{"compound": "Ba2CaLu2O6", "space_group": "I4/mmm, #139", "method": "DFT (r2SCAN)", "E_form [eV per atom]": -3.3}